With DFT-HSE06, we obtain for neutral Ta<sub>V</sub> in Mo<sub>2</sub>W<sub>4</sub>VTa (No. 115) (supercell of 32 atoms) a density of states within about 0.4 eV of the Fermi energy of 0.360 states/eV per atom. Calculations on neutral Vac<sub>N</sub> (next to 2 Ca, 3 Y and 1 Zr) in Zr<sub>2</sub>Y<sub>3</sub>CaN<sub>6</sub> (No. 12) (supercell of 36 atoms) with DFT (LDA) yield a density of states within about 0.4 eV of the Fermi energy of 0.225 states/eV per atom.